DFT results

1. monoclinic Gd5Te7 (C2/m, monoclinic): r2SCAN modulus of rigidity 23 GPa, Young modulus 56 GPa
2. Ho2SiBr2 (R-3m): r2SCAN+D4 bulk modulus B 26 GPa
3. orthorhombic magnesium aluminum oxide (MgAl2O4) (Cmcm, orthorhombic): r2SCAN crystallographic density D_x 3.96 g/cm^3, E_hull (compound itself excluded from the hull) 97 meV per atom, E_coh per atom 6.05 eV atom⁻¹; vs observed: MgAl2O4 (Fd-3m): cohesive energy 6.101 eV per atom; MgAl2O4 (spinel, Fd-3m): density 3.58 g/cm³ (transparent ceramic)
4. Sr2Cu2ZrS5 (C2/m): r2SCAN crystallographic density D_x 4.44 g/cm^3, E_hull (compound itself excluded from the hull) -40 meV per atom, E_coh per atom 4.83 eV atom⁻¹
5. trigonal Bi2BaO6 (P-31m, trigonal): HSE06 cell volume per atom 17.3 Å³/atom
6. trigonal Ti6C (P-31c, trigonal), spin-unpolarized: r2SCAN crystallographic density D_x 4.49 g/cm^3, E_coh per atom 5.36 eV atom⁻¹, N(E_F) 0.524 per eV per atom
7. orthorhombic GaScSr2O5, point defect V_O (q = 0): r2SCAN vacancy-induced change in total magnetic moment 0.00 μ_B
8. CaLaFeSnO6 (Pc): HSE06 computed direct band gap 3.54 eV